Simulation summary

With DFT-LDA, we obtain for cubic Cs2CaMgF6 [Fm-3m] (remark: doubtful: it includes the strain energy of another functional's geometry) a formation energy of -3.62 eV/atom.

Calculations on Zr2TiPtSi4 [Pm] with DFT-LDA (remark: doubtful: the average over energy may be far from the value at the Fermi level itself, and can even change the other way) yield a density of states within about 0.2 eV of the Fermi level of 0.434 states/eV per atom.